First-principles data

Calculations on aqueous [Cr(HPO4)(H2O)5]⁺ (octahedral, quartet, ligand bound by 1 phosphoryl O, protonated at phosphoryl O; ligand, in any protonation state: phosphate) with ωB97M-V/SMD//B3LYP-D4 with no outer waters yield a Wiberg bond order from Cr to the ligand's phosphoryl O of 0.56, a lowest Cr–OH2 Wiberg bond index of 0.29 and a max Wiberg BO for Cr–aqua bonds of 0.38.